Task: estimate the v2-sregTM result for a neutral As-on-Ga antisite ($\mathrm{As_{Ga}}$) (site 2 of 3) in Ga$_3$In$_3$P$_5$As in Pm, monoclinic (calculated in a cell of 24 atoms).
Answer: net spin moment of the cell 0.007 μB and largest spin moment on one atom 0.001 μB

Task: estimate the DFT (PBEsol) result for Si replacing Ni ($\mathrm{Si_{Ni}}$) in InNi$_3$ in Pm$\bar{3}$m, cubic (1 in every 24 substituted) (remark: doubtful).
Answer: net spin moment of the cell 0.004 μB

Q: What does DFT (PBEsol) give for a neutral Ga vacancy in GaTaO4 in Pnc2 (24-atom cell) (remark: doubtful: the cell isn't fully relaxed)?
A: The net spin moment of the cell is 3 μB and the largest spin moment on one atom is 0.467 μB.

Task: estimate the DFT (PBEsol) result for a neutral Zn-site vacancy ($\mathrm{V_{Zn}}$) (site 3 of 3) in ZnMgSe$_2$ in Cm, monoclinic (calculated in a cell of 24 atoms) (remark: doubtful: it relaxed to a cell whose proportions differ from the given one's by over 8%).
Answer: net spin moment of the cell 1.444 μB and largest spin moment on one atom 0.214 μB

Task: estimate the DFT (r2SCAN) result for a neutral Pd-site vacancy ($\mathrm{V_{Pd}}$) (site 2 of 5) in Au$_3$Pd$_{12}$Mn in P4/mmm, tetragonal (calculated in a cell of 32 atoms) (remark: doubtful).
Answer: net spin moment of the cell 12.69 μB

Q: What does DFT (r2SCAN) give for Ag substituting for Pb in pyrite-type PbO2 in Pa-3 (1 in 8)?
A: The net spin moment of the cell is 0.969 μB and the largest spin moment on one atom is 0.324 μB.

Task: estimate the DFT (r2SCAN) result for Cu replacing Pd ($\mathrm{Cu_{Pd}}$) in Bi$_2$PdSrO$_6$ in R3, rhombohedral (1 in every 4 substituted).
Answer: net spin moment of the cell 3 μB and largest spin moment on one atom 0.980 μB

Q: What does hybrid DFT (HSE06) give for Zr substituting for V (next to 3 F and 3 O) in V4O3F5 in Imm2 (1 in 12)?
A: The net spin moment of the cell is 26 μB.

Task: estimate the BEEF-vdW result for a neutral Ni vacancy in Ac2MnNiO6 in C2/m (40-atom cell).
Answer: net spin moment of the cell 16 μB and largest spin moment on one atom 2.834 μB

Q: What does rVV10 give for a neutral F-site vacancy ($\mathrm{V_{F}}$) in CoS$_2$O$_6$F$_2$ in P$\bar{3}$, trigonal (calculated in a cell of 33 atoms)?
A: The net spin moment of the cell is 8 μB and the largest spin moment on one atom is 2.492 μB.

Task: estimate the SCAN+rVV10 result for Cl replacing S ($\mathrm{Cl_{S}}$) in Au$_3$CsS$_2$ in P$\bar{3}$m1, trigonal (1 in every 12 substituted).
Answer: net spin moment of the cell 1.004 μB and largest spin moment on one atom 0.198 μB

Task: estimate the DFT (r2SCAN) result for a neutral Cu-on-Tl antisite in CuTl2PbN6O12 in Fmmm (44-atom cell).
Answer: net spin moment of the cell 2 μB and largest spin moment on one atom 0.526 μB

Task: estimate the rev-vdW-DF2 result for Li replacing Ge ($\mathrm{Li_{Ge}}$) in GeS$_2$ in P4$_2$/nmc, tetragonal (1 in every 8 substituted) (remark: doubtful).
Answer: net spin moment of the cell 0.097 μB and largest spin moment on one atom 0.009 μB

Task: estimate the DD-RSH-CAM result for Lu substituting for Sr in SrCa3O4 in Pm-3m (1 in 4) (remark: doubtful).
Answer: net spin moment of the cell 0.000 μB and largest spin moment on one atom 0.000 μB

Task: estimate the LDA+U result for Pb replacing Mn ($\mathrm{Pb_{Mn}}$) in A-site-ordered perovskite Al$_4$Mn$_3$YO$_{12}$ (1 in every 6 substituted) (remark: not the ground state; doubtful: the moment doesn't fit the electron count, so bands are partly filled on this k-mesh).
Answer: net spin moment of the cell 20.41 μB and largest spin moment on one atom 3.919 μB

Q: What does TM give for a neutral As-site vacancy ($\mathrm{V_{As}}$) (6-fold site) in TaK$_7$As$_4$ in Pmn2$_1$, orthorhombic (calculated in a cell of 24 atoms)?
A: The net spin moment of the cell is 1 μB and the largest spin moment on one atom is 0.236 μB.